Simulation summary

r²SCANh gives monoclinic YNbO4 a net magnetic moment of 0.0 μB/atom.

PBEsol gives LiMgCuAl in F-43m, No. 216 a volume of 15 Å³/atom.

r²SCAN+rVV10 predicts that the (210) surface of Ge3Se4 in P212121 has a surface energy of 0.2 J/m2.

r2SCAN predicts that TiTa4W3 in Pmmm, No. 47 has a volume of 17 Å³/atom.

r2SCAN gives Fe2Co5Ni5 in Pmm2, No. 25 a largest atomic moment of 3.07 μB, a magnetisation of 1.65 T, a size of the spin polarisation at Fermi level of 55 % and a lead of parallel spins over the best other order of 39 meV per magnetic atom.

r2SCAN gives Pd25Ge9 in P-3, No. 147 a net magnetic moment of 0.0 μB/atom.

RPBE predicts that the (100) surface of Cu3AsS4 in P-43m (slab: large) has an adsorption energy of Cl by RPBE of 0.29 eV.

r²SCAN+rVV10 predicts that ScTe2 in Pnma, No. 62 has a volume of 31 Å³/atom.